Computed values

Task: estimate the LAK result for B2 RuAl (Pm-3m) (-0.8% biaxial strain in the (110) plane).
Answer: electronic density of states near the Fermi level (within about 0.2 eV) 0.753 states/eV per atom, average Fermi velocity 5.819 10⁵ m/s, E_strain 2.208 meV atom⁻¹ and average of the two in-plane principal stresses (tension taken as positive) -3.326 GPa

Task: estimate the HSE06 result for CV2 (P-3m1) (+2% biaxial strain in the (11-20) plane, other dimensions held) (remark: doubtful: the average over energy may be far from the value at the Fermi level itself, and can even change the other way).
Answer: electronic density of states near the Fermi level (within about 0.2 eV) 0.314 states/eV per atom

Task: estimate the LAK result for Ag2Al (Cmmm).
Answer: electronic density of states near the Fermi level (within about 0.2 eV) 0.243 states/eV per atom

Task: estimate the HISS+SOC result for MoNi4 (I4/m).
Answer: electronic density of states near the Fermi level (within about 0.2 eV) 0.542 states/eV per atom

Task: estimate the HSE06 result for HfTi2W2N5 (R3m).
Answer: electronic density of states near the Fermi level (within about 0.2 eV) 0.352 states/eV per atom

Task: estimate the PBEsol result for AsCdCu (I41md) (on the lattice of CaCuAs).
Answer: electronic density of states near the Fermi level (within about 0.2 eV) 0.351 states/eV per atom

Task: estimate the LDA result for ZnAg (Fd-3m).
Answer: electronic density of states near the Fermi level (within about 0.2 eV) 0.279 states/eV per atom

Q: What does LDA give for Cu4Si (I4/m) (+1% uniaxial strain along [110])?
A: The electronic density of states near the Fermi level (within about 0.2 eV) is 0.255 states/eV per atom.

Task: estimate the r2SCAN result for SrLaGa8 (C2/m).
Answer: electronic density of states near the Fermi level (within about 0.2 eV) 0.256 states/eV per atom

Task: estimate the r2SCAN result for NbPt (Pmma).
Answer: electronic density of states near the Fermi level (within about 0.2 eV) 0.823 states/eV per atom and average Fermi velocity 4.221 10⁵ m/s

Task: estimate the HSEsol result for Al2IrMn2PtRu2 (P-4m2).
Answer: electronic density of states near the Fermi level (within about 0.2 eV) 0.498 states/eV per atom, near-EF spin polarization 69.92 % and maximum site-projected spin moment 3.943 μB

Task: estimate the r2SCAN+D3(BJ) result for As2B2NSb (Imm2).
Answer: electronic density of states near the Fermi level (within about 0.2 eV) 0.218 states/eV per atom

Task: estimate the r2SCAN result for uranium borocarbide (UBC) (Cmcm) (+0.8% biaxial strain in the (001) plane).
Answer: electronic density of states near the Fermi level (within about 0.2 eV) 1.141 states/eV per atom, E_strain 2.297 meV atom⁻¹ and average of the two in-plane principal stresses (tension taken as positive) 3.618 GPa

Q: What does optB88-vdW give for Ba2F2O2Pt (I4/mmm)?
A: The electronic density of states near the Fermi level (within about 0.2 eV) is 0.460 states/eV per atom.

Task: estimate the PBEsol result for Pt2Si3 (P63/mmc) (at 8 GPa).
Answer: electronic density of states near the Fermi level (within about 0.2 eV) 0.266 states/eV per atom

Q: What does LDA give for ReMoSe4 (Cmmm)?
A: The electronic density of states near the Fermi level (within about 0.2 eV) is 0.715 states/eV per atom.

Q: What does OFR2 give for Ag2Pd3Sn (Cmmm)?
A: The electronic density of states near the Fermi level (within about 0.2 eV) is 0.278 states/eV per atom.

Q: What does PBEsol give for TaTiCo2 (P4/mmm) (-4.5% uniaxial strain along [001], other dimensions held)?
A: The electronic density of states near the Fermi level (within about 0.2 eV) is 1.236 states/eV per atom, the average Fermi velocity is 3.330 10⁵ m/s, the E_strain is 22.50 meV atom⁻¹ and the uniaxial stress (+ tensile, − compressive) is -13.02 GPa.

Q: What does LDA give for AlC2InNb4 (P-6m2)?
A: The electronic density of states near the Fermi level (within about 0.2 eV) is 0.425 states/eV per atom.

Task: estimate the r2SCAN result for Bi2Lu3P (P-3m1) (on the lattice of Y3PBi2).
Answer: electronic density of states near the Fermi level (within about 0.2 eV) 0.170 states/eV per atom

Task: estimate the rVV10 result for ReS4Se2V2 (P3m1) (on the lattice of Ta2ReS4Se2).
Answer: electronic density of states near the Fermi level (within about 0.2 eV) 0.688 states/eV per atom, near-EF spin polarization -29.68 % and maximum site-projected spin moment 0.803 μB

Q: What does vdW-DF2 give for MnNb2Zr (P4/mmm)?
A: The electronic density of states near the Fermi level (within about 0.2 eV) is 1.043 states/eV per atom, the average Fermi velocity is 3.371 10⁵ m/s, the arithmetic mean of the Voigt and Reuss shear moduli is 38.44 GPa, the Hill-averaged Young's modulus is 105.8 GPa, the elastic stiffness constant C11 is 246.6 GPa and the elastic stiffness constant C12 is 78.02 GPa.

Task: estimate the PBEsol result for Ta3Ti2W3 (Immm) (at 16 GPa).
Answer: electronic density of states near the Fermi level (within about 0.2 eV) 1.014 states/eV per atom

Q: What does BEEF-vdW give for Pt2Sn3 (P21/m) (+3% biaxial strain in the (010) plane, other dimensions held)?
A: The electronic density of states near the Fermi level (within about 0.2 eV) is 0.450 states/eV per atom, the E_strain is 17.96 meV atom⁻¹ and the average of the two in-plane principal stresses (tension taken as positive) is 3.594 GPa.

Task: estimate the r2SCAN result for Fe2InSi (P4/mmm) (on the lattice of Fe2AlSi).
Answer: electronic density of states near the Fermi level (within about 0.2 eV) 0.696 states/eV per atom, average Fermi velocity 2.768 10⁵ m/s, near-EF spin polarization -56.40 % and maximum site-projected spin moment 0.189 μB

Q: What does PBEsol give for Co2Fe5NiPt2 (P4mm) (+1.2% biaxial strain in the (100) plane)?
A: The electronic density of states near the Fermi level (within about 0.2 eV) is 0.839 states/eV per atom, the near-EF spin polarization is -57.50 %, the maximum site-projected spin moment is 2.878 μB, the E_strain is 3.886 meV atom⁻¹ and the average of the two in-plane principal stresses (tension taken as positive) is 4.434 GPa.

Q: What does r2SCAN give for Ni7Ti (P-6m2)?
A: The electronic density of states near the Fermi level (within about 0.2 eV) is 1.328 states/eV per atom, the near-EF spin polarization is -71.69 %, the arithmetic mean of the Voigt and Reuss shear moduli is 74.40 GPa, the Hill-averaged Young's modulus is 199.8 GPa, the elastic stiffness constant C11 is 321.3 GPa and the elastic stiffness constant C12 is 166.8 GPa.

Task: estimate the r2SCAN result for vanadium dioxide (VO2) (Fmm2) (on the lattice of TaO2).
Answer: electronic density of states near the Fermi level (within about 0.2 eV) 0.176 states/eV per atom, average Fermi velocity 3.169 10⁵ m/s, near-EF spin polarization 96.46 % and maximum site-projected spin moment 0.955 μB

Task: estimate the r2SCAN result for Au2BaGe (P63/mmc).
Answer: electronic density of states near the Fermi level (within about 0.2 eV) 0.387 states/eV per atom

Q: What does PBEsol+D3(BJ) give for AsGaInSb (Pmmn) (remark: doubtful)?
A: The electronic density of states near the Fermi level (within about 0.2 eV) is 0.337 states/eV per atom.

Q: What does HISS give for Al2Co5Zr (R-3m) (on the lattice of VCo5Al2) (remark: doubtful: the cell isn't fully relaxed)?
A: The electronic density of states near the Fermi level (within about 0.2 eV) is 0.267 states/eV per atom, the near-EF spin polarization is 3.12 % and the maximum site-projected spin moment is 1.903 μB.

Q: What does r2SCAN give for AgAu2Sb (P4/mmm) (on the lattice of Pd2AgSb)?
A: The electronic density of states near the Fermi level (within about 0.2 eV) is 0.274 states/eV per atom, the average Fermi velocity is 10.47 10⁵ m/s, the elastic stiffness constant C11 is 260.3 GPa, the elastic stiffness constant C12 is 127.3 GPa, the elastic stiffness constant C13 is 208.5 GPa and the elastic stiffness constant C33 is 198.7 GPa.